Calculated properties

Calculations on tetragonal CsKLi2Mn4As4 (space group P4mm) with r2SCAN yield a bulk modulus of 23 GPa.
Calculations on hydrogen in an interstitial position in orthorhombic GaHf2TaO8 (space group Imm2) with derived from HSE06, and from the study of a defect (r2SCAN, against HSE06's band edges) yield a formation energy of H⁺ at hydrogen's donor level of 1.92 eV.